Compound	Space group	Theory	Result
Pd<sub>3</sub>SnO<sub>6</sub>	Cmmm	DFT-r2SCAN	partial DOS of Pd 4d states at E<sub>F</sub> per eV and Pd atom 0.58; partial DOS of Sn 5s states at E<sub>F</sub> per eV and Sn atom 0.004; partial DOS of Sn 5p states at E<sub>F</sub> per eV and Sn atom 0.067; partial DOS of O 2p states at E<sub>F</sub> per eV and O atom 0.24
NiRh2Cu	I-4m2	DFT-r2SCAN	partial DOS of Ni 3d states at E<sub>F</sub> per eV and Ni atom 1.08; partial DOS of Rh 4d states at E<sub>F</sub> per eV and Rh atom 1.47; partial DOS of Cu 3d states at E<sub>F</sub> per eV and Cu atom 0.50
Ba<sub>5</sub>Sr<sub>2</sub>In<sub>5</sub>	R-3m	DFT-r2SCAN	partial DOS of Ba 5d states at E<sub>F</sub> per eV and Ba atom 0.52; partial DOS of Sr 4d states at E<sub>F</sub> per eV and Sr atom 0.64; partial DOS of In 5s states at E<sub>F</sub> per eV and In atom 0.037; partial DOS of In 5p states at E<sub>F</sub> per eV and In atom 0.69
Sc<sub>3</sub>RhGa<sub>2</sub>	P4/mmm	DFT-r2SCAN	partial DOS of Sc 3d states at E<sub>F</sub> per eV and Sc atom 0.46; partial DOS of Rh 4d states at E<sub>F</sub> per eV and Rh atom 0.60; partial DOS of Ga 4s states at E<sub>F</sub> per eV and Ga atom 0.034; partial DOS of Ga 4p states at E<sub>F</sub> per eV and Ga atom 0.20
KPbPu<sub>2</sub>Cl<sub>8</sub>	P2/m	r²SCAN+U	partial DOS of Pb 6s states at E<sub>F</sub> per eV and Pb atom 0.001; partial DOS of Pb 6p states at E<sub>F</sub> per eV and Pb atom 0.046; partial DOS of Pu 6d states at E<sub>F</sub> per eV and Pu atom 0.013; partial DOS of Pu 5f states at E<sub>F</sub> per eV and Pu atom 2.37; partial DOS of Cl 3p states at E<sub>F</sub> per eV and Cl atom 0.020
Sr8MgIn2	Immm	DFT-r2SCAN	partial DOS of Sr 4d states at E<sub>F</sub> per eV and Sr atom 0.46; partial DOS of In 5s states at E<sub>F</sub> per eV and In atom 0.012; partial DOS of In 5p states at E<sub>F</sub> per eV and In atom 0.31
Y3Pt2Si2	Cmcm	DFT-r2SCAN	partial DOS of Y 4d states at E<sub>F</sub> per eV and Y atom 0.72; partial DOS of Pt 5d states at E<sub>F</sub> per eV and Pt atom 0.25; partial DOS of Si 3p states at E<sub>F</sub> per eV and Si atom 0.33
Y<sub>2</sub>Ni<sub>3</sub>PtGa<sub>4</sub>	P-4m2	DFT-r2SCAN	partial DOS of Y 4d states at E<sub>F</sub> per eV and Y atom 0.76; partial DOS of Ni 3d states at E<sub>F</sub> per eV and Ni atom 0.55; partial DOS of Pt 5d states at E<sub>F</sub> per eV and Pt atom 0.22; partial DOS of Ga 4s states at E<sub>F</sub> per eV and Ga atom 0.035; partial DOS of Ga 4p states at E<sub>F</sub> per eV and Ga atom 0.49